crystal	symmetry	theory	result
CaMo3(BO3)4	C2, monoclinic	r2SCAN+U	Ca-projected mean phonon frequency 183 1/cm; Mo-projected mean phonon frequency 235 1/cm; B-projected mean phonon frequency 890 1/cm; O-projected mean phonon frequency 506 1/cm
SrCaMgBi2	Cmc2_1, orthorhombic	r2SCAN+rVV10	Sr-projected mean phonon frequency 90 1/cm; Ca-projected mean phonon frequency 159 1/cm; Mg-projected mean phonon frequency 211 1/cm; Bi-projected mean phonon frequency 72 1/cm
Bi2CuIrO8	Cmmm, orthorhombic	r²SCAN	average phonon frequency 312 1/cm; first-moment Debye temperature 598 K; largest gap in the phonon spectrum 39 1/cm; ZPE 58.0 meV per atom; c_v at 298 K 0.301 J/(g K)
AlVMoO6	P4_2nm, tetragonal	r2SCAN+U	Al-projected mean phonon frequency 389 1/cm; V-projected mean phonon frequency 285 1/cm; Mo-projected mean phonon frequency 236 1/cm; O-projected mean phonon frequency 470 1/cm
YRh2B2C	I4/mmm, tetragonal	r²SCAN	Y-projected mean phonon frequency 118 1/cm; Rh-projected mean phonon frequency 184 1/cm; B-projected mean phonon frequency 540 1/cm; C-projected mean phonon frequency 570 1/cm
CdBe4Te5	I-4m2	r2SCAN+rVV10	Cd-projected mean phonon frequency 105 1/cm; Be-projected mean phonon frequency 425 1/cm; Te-projected mean phonon frequency 117 1/cm
diyttrium tritelluride	C2/m, monoclinic	r2SCAN+rVV10	Y-projected mean phonon frequency 131 1/cm; Te-projected mean phonon frequency 100 1/cm
Cu2MgIn2S5	Cm, monoclinic	r²SCAN	Cu-projected mean phonon frequency 106 1/cm; Mg-projected mean phonon frequency 259 1/cm; In-projected mean phonon frequency 124 1/cm; S-projected mean phonon frequency 258 1/cm
zinc(II) sulfide	P3m1, trigonal	r²SCAN	Zn-projected mean phonon frequency 151 1/cm; S-projected mean phonon frequency 277 1/cm
strontium metagermanate	C2/c, monoclinic	r²SCAN	Sr-projected mean phonon frequency 135 1/cm; Ge-projected mean phonon frequency 291 1/cm; O-projected mean phonon frequency 434 1/cm
hafnium carbodiimide	Pbcn, orthorhombic	r²SCAN	Hf-projected mean phonon frequency 146 1/cm; C-projected mean phonon frequency 867 1/cm; N-projected mean phonon frequency 591 1/cm
rubidium hexafluorobismuthate	R-3, rhombohedral	r²SCAN	Rb-projected mean phonon frequency 71 1/cm; Bi-projected mean phonon frequency 149 1/cm; F-projected mean phonon frequency 275 1/cm
γ′-GaSe	R-3m	r2SCAN+rVV10	Ga-projected mean phonon frequency 173 1/cm; Se-projected mean phonon frequency 154 1/cm
ordered Cd0.875Zn0.125Te	F-43m, cubic	r2SCAN+rVV10	Cd-projected mean phonon frequency 96 1/cm; Zn-projected mean phonon frequency 126 1/cm; Te-projected mean phonon frequency 108 1/cm
Fe2WO6	Pbcn, orthorhombic	r2SCAN+U	Fe-projected mean phonon frequency 240 1/cm; W-projected mean phonon frequency 181 1/cm; O-projected mean phonon frequency 456 1/cm
Rb2AgSb	Cmcm	r2SCAN+rVV10	Rb-projected mean phonon frequency 66 1/cm; Ag-projected mean phonon frequency 79 1/cm; Sb-projected mean phonon frequency 97 1/cm
Fe2VGa	Fm-3m, cubic	r²SCAN	Fe-projected mean phonon frequency 220 1/cm; V-projected mean phonon frequency 227 1/cm; Ga-projected mean phonon frequency 194 1/cm
columbite-type tin(IV) oxide	-	r²SCAN	Sn-projected mean phonon frequency 213 1/cm; O-projected mean phonon frequency 474 1/cm
Rb2MnSe2	Ibam, orthorhombic	r2SCAN+rVV10	Rb-projected mean phonon frequency 74 1/cm; Mn-projected mean phonon frequency 167 1/cm; Se-projected mean phonon frequency 117 1/cm
CaMnSbO6	P-31c, trigonal	r2SCAN+U	average phonon frequency 359 1/cm; first-moment Debye temperature 690 K; largest gap in the phonon spectrum 85 1/cm; ZPE 66.8 meV per atom; c_v at 298 K 0.547 J/(g K)
tetragonal MnCuAs	P4/nmm	r²SCAN	Mn-projected mean phonon frequency 140 1/cm; Cu-projected mean phonon frequency 122 1/cm; As-projected mean phonon frequency 161 1/cm
Mn2SnS4	Cmmm, orthorhombic	r²SCAN	Mn-projected mean phonon frequency 129 1/cm; Sn-projected mean phonon frequency 141 1/cm; S-projected mean phonon frequency 233 1/cm
La2NSeF	C2/m, monoclinic	r²SCAN	La-projected mean phonon frequency 128 1/cm; N-projected mean phonon frequency 410 1/cm; Se-projected mean phonon frequency 115 1/cm; F-projected mean phonon frequency 260 1/cm
VTe2	C2/m	r2SCAN+rVV10	V-projected mean phonon frequency 175 1/cm; Te-projected mean phonon frequency 109 1/cm
monopotassium cyanamide	P2_12_12_1, orthorhombic	r2SCAN+rVV10	K-projected mean phonon frequency 121 1/cm; C-projected mean phonon frequency 842 1/cm; N-projected mean phonon frequency 526 1/cm; H-projected mean phonon frequency 1596 1/cm
NiTi2O2(PO4)2	P2_1/c, monoclinic	r2SCAN+U	Ni-projected mean phonon frequency 222 1/cm; Ti-projected mean phonon frequency 340 1/cm; P-projected mean phonon frequency 650 1/cm; O-projected mean phonon frequency 505 1/cm
1T-Gd2CCl2	P-3m1, trigonal	r2SCAN+rVV10	Gd-projected mean phonon frequency 120 1/cm; C-projected mean phonon frequency 389 1/cm; Cl-projected mean phonon frequency 179 1/cm
BaYAgS3	Cmcm, orthorhombic	r²SCAN	Ag-projected mean phonon frequency 93 1/cm; Ba-projected mean phonon frequency 78 1/cm; Y-projected mean phonon frequency 137 1/cm; S-projected mean phonon frequency 218 1/cm
AgFe2GaTe4	I-42m, tetragonal	r2SCAN+rVV10	Ag-projected mean phonon frequency 86 1/cm; Fe-projected mean phonon frequency 166 1/cm; Ga-projected mean phonon frequency 161 1/cm; Te-projected mean phonon frequency 110 1/cm
GdV(PO4)2	C2, monoclinic	r2SCAN+U	Gd-projected mean phonon frequency 118 1/cm; V-projected mean phonon frequency 300 1/cm; P-projected mean phonon frequency 643 1/cm; O-projected mean phonon frequency 516 1/cm
Sr3BiP	Pnma	r2SCAN+rVV10	Sr-projected mean phonon frequency 101 1/cm; Bi-projected mean phonon frequency 59 1/cm; P-projected mean phonon frequency 225 1/cm
cobalt metatitanate	R-3, rhombohedral	r2SCAN+U	Co-projected mean phonon frequency 202 1/cm; Ti-projected mean phonon frequency 321 1/cm; O-projected mean phonon frequency 439 1/cm